Simulation summary

According to r2SCAN on HSE06 geometries, a Ga dopant on an Al site neighboring a Zn dopant on an Al site in alpha-Al2O3 in No. 167 (charge +1, spin 1, about C1 symmetry, nucleus: O with 3 Al at 1.87 to 1.96 Å and 1 Zn at 1.92 Å, 2.76 Å from the atom with the most spin) (remark: HSE06, which gave the structure, may spread the hole too far) has a CQ(¹⁷O) of -4.39 MHz and a spin density integrated over the atom's Voronoi cell of 0.165 electrons.

At the PBEsol on HSE06 geometries level, a vacancy on the Zr sublattice in zircon (ZrSiO4) (charge -1, spin 1/2, about C1 symmetry, nucleus: O with 1 Si at 1.63 Å and 2 Zr at 2.13 to 2.34 Å, 2.76 Å from the atom with the most spin) (remark: this charge is never the stable one; the state is in doubt; the sign means little, as η is near 1) shows a CQ(¹⁷O) of 2.48 MHz.